Calculated properties

## W2ReMoS6Se2, sheet
N12 results
formation energy from the elements: -0.7 eV/atom